First-principles data

In3Au4Sn [Im-3m] by r²SCAN -> E_form -0.05 eV per atom
Na2ScBO4 [I-4] by r²SCAN -> reciprocal of the direction-averaged inverse hole effective mass 4.843 m_e
Mo2SSe2Te [P3m1] by r2SCAN+rVV10 -> crystal density 6.680 g cm⁻³, mean nearest-neighbour distance 2.532 Å, unit-cell edge length a 3.336 Å, c lattice constant 13.14 Å, average distance from the Mo site to its 6 nearest neighbors 2.563 Å
CuCo2Ni2 [C2/m] by PBEsol+DMFT -> highest long-lived on-site d-electron moment in the paramagnetic (PM) phase 0.861 μ_B, largest instantaneous d-shell magnetic moment 1.639 μ_B, ratio of the quasiparticle effective mass to the band mass 2.245
Sc2S2Te [Immm], under biaxial strain of +3% in the (100) plane by GGA-PBEsol -> E(ε) − E(0) 15.85 meV/atom, average in-plane stress (σxx + σyy)/2 (tensile > 0) 3.311 GPa
BaPbBO3Br [P3] by optB88-vdW -> calculated bandgap 3.88 eV
KNaCu2Se2 [P-3m1], under biaxial strain of -1% in the (0001) plane by GGA-PBEsol -> lowest zone-center optical phonon frequency (negative if imaginary) 49.73 1/cm
ScInGaAl3P6 [P3] by r2SCAN-L -> reciprocal of the direction-averaged inverse hole effective mass 0.841 m_e, excess enthalpy over a mechanical mixture of P31m In2GaAl3P6 and P31m Sc2GaAl3P6 2.079 meV/atom
MgGaTlSe2Te2 [C2], +1.5% shear, axes [001] and [010] by PET-MAD-S 1.6 (machine-learned potential) -> E(ε) − E(0) 0.472 meV/atom, σ_shear 0.323 GPa
TaVCu6Zn4 [I4/mmm], +2.4% shear strain between [110] and [001] by HSE -> calculated bandgap 0.00 eV
Li7TaO6 [R3], under biaxial strain of -0.75% in the (11-20) plane by r2SCAN+SOC -> E(ε) − E(0) 0.643 meV/atom, average in-plane stress (σxx + σyy)/2 (tensile > 0) -1.509 GPa
FeSe [P63/mmc] by optB86b-vdW -> total magnetic moment per atom 1.05 μB per atom
HfAu2 [P6/mmm], at the lattice parameters of HfCu2 by r²SCAN -> lowest zone-center optical phonon frequency (negative if imaginary) -36.30 1/cm
Cu3PS4 [Pmn21], -1% biaxial strain in the (010) plane by GGA-PBEsol -> E(ε) − E(0) 1.694 meV/atom, average in-plane stress (σxx + σyy)/2 (tensile > 0) -1.625 GPa
Hg4Se3Te [Pmm2] by r²SCAN -> lowest zone-center optical phonon frequency (negative if imaginary) 12.76 1/cm
BaIn2SnO6 [R3] by r²SCAN -> reciprocal of the direction-averaged inverse hole effective mass 2.372 m_e